[DFT (PBE)] Ag2Na3Cl5 in C2/m, +1.5% uniaxial strain along [001]: largest Ag–ligand distance in the first coordination shell = 2.820 angstrom, average transverse strain = -0.517 %
[DFT (PBEsol)] MnCuRbS2 in I-4m2, -1.5% biaxial strain in the (001) plane: net magnetization = 1.00 μ_B/atom
[r2SCAN meta-GGA] PtPdNi2 in R3m, on the lattice of FePdNi2: density of states N(E) averaged over approximately E_F ± 0.2 eV = 0.883 states/eV per atom, average electron speed at the Fermi level = 3.973 10⁵ m/s, electron spin polarization in an energy window around E_F = -57.93 %, highest spin magnetic moment among all atomic sites = 0.855 μB
[DFT (PBE)] In2GaAlN4 in I-42m: E_form = -0.36 eV atom⁻¹
[DFT (PBE)] Heusler Co2MnSi: density of states N(E) averaged over approximately E_F ± 0.2 eV = 0.316 states/eV per atom, average electron speed at the Fermi level = 4.998 10⁵ m/s, electron spin polarization in an energy window around E_F = 99.86 %, highest spin magnetic moment among all atomic sites = 2.906 μB [experiment: ordered moment 3.57 μB (Heusler, for Mn)]
[DFT-LDA] Y2GdN3 in P-3m1: net magnetization = 1.17 μ_B/atom
[DFT (PBEsol)] Hg2Pt in P4/mmm, -3% uniaxial strain along [110]: calculated bandgap = 0.00 eV
[r2SCAN meta-GGA] NbHfSr2O6 in I4/m, -1.5% biaxial strain in the (100) plane: density of states N(E) averaged over approximately E_F ± 0.2 eV = 0.246 states/eV per atom, E_strained − E_unstrained = 6.732 meV atom⁻¹, mean biaxial stress (tension positive) = -5.335 GPa